First-principles data

Compound	Space group	Functional	Remark	Highest Γ-point phonon frequency [1/cm]
hcp Ag	P6_3/mmc	PBE	without LO-TO splitting	157
Si3CSn2	P3m1	LDA	without LO-TO splitting	722